Sn<sub>2</sub>LaNaO<sub>6</sub> [I-42m] by MACE-MPA-0 (machine-learned potential) -> softest optical mode frequency at q = 0 (negative if unstable) -138.5 cm^-1
In<sub>2</sub>PSb [P-4m2], with the lattice vectors of In<sub>2</sub>PAs by DFT (PBE) -> softest optical mode frequency at q = 0 (negative if unstable) 28.30 cm^-1